Simulation summary

Task: estimate the DFT-r2SCAN result for rhombohedral Nb3Mo3Al2 in R32.
Answer: net moment 0.00 μB per atom